bare Mo(110), reaction MoO2(acac)2 → C10H13MoO6* + H* (by C-H scission; MoO2(acac)2 = bis(acetylacetonato)dioxomolybdenum) at a full inhibitor layer of aniline (bound by aniline → C6H6N* + ½ H2; 2.6 per nm²), 1.54 nm² cell by r2SCAN+rVV10 -> atoms-in-molecules (AIM) charge of the reacting Mo atom at the transition state 0.10 e, atoms-in-molecules (AIM) charge of the reacting C atom at the transition state -0.11 e, atoms-in-molecules (AIM) charge of the reacting H atom at the transition state -0.16 e